Computed values

the Cu Σ13(510) GB with interstitial C at site 3 was studied in r2SCAN (CP2K, on a learned potential's structure, mesh ang: 28, transmission mesh ang: 130), where its GB resistance-area product (RA) equals 0.408 fΩ m². O₂ on Pt(111) precovered with 3/4 ML O under +2.6% strain was studied in BEEF-vdW (Quantum ESPRESSO, free layers: 2, k points: 12, layers: 4), where its activation barrier for dissociation of O₂ equals 1.39 eV, its O₂ dissociative chemisorption energy equals 0.82 eV and its work function of the surface before the arrival of O₂ equals 6.65 eV. Within HSE06 hybrid DFT, Bi migration along the Si⁰–Si²⁺–O path at the Si(001)/SiO₂ interface (model B, entry 60, Si–Si bond length 2.37 Å, Si–O–Si bond angle 158°) is found to have a formation energy E_f relative to the atom in bulk crystalline Si of 1.17 eV. Within r2SCAN (VASP, relaxed, k points: 4, spin orbit: False), Sb for Si in plane 1 (site 2, with 2 Ge and 2 Si as neighbours) at a contact of amorphous Ti0.50(Si,Ge)0.50 on Si0.5Ge0.5, sample 11 is found to have a segregation energy ΔE_seg vs. bulk of -1.04 eV, a change in n-type Schottky barrier height of -0.500 eV and a dopant-induced volume change ΔV of 10.1 Å3.